Computed values

rhombohedral Ti4WAl2C3 [R3m], neutral Ti vacancy defect (site 3 of 4), relative to the pure elements, supercell of 40 atoms; r2SCAN; ΔE_f 5.78 eV
rhombohedral ScIn2AlO6 [R3], neutral antisite In on the Al sublattice, relative to the pure elements, supercell of 40 atoms; r2SCAN; ΔE_f 4.10 eV
SrPtAl6 [P4/mmm], neutral Sr interstitial, 32-atom cell, from the pure elements; SCAN+rVV10 (remark: doubtful: it includes the strain energy of another functional's geometry); ΔE_f 2.74 eV
rhombohedral Ga2Al5P4As3 [R3m], neutral antisite Al on the As sublattice (site 1 of 3), relative to the pure elements, supercell of 42 atoms; MACE-MPA-0 (machine-learned potential); ΔE_f 2.40 eV